DFT results

ZrTiSi2 (space group Pmn21, #31) by DFT-r2SCAN -> calculated energy band gap 0.00 eV
SiAs4Se8 (space group F-43m) by G0W0 with spin-orbit coupling -> calculated energy band gap 1.06 eV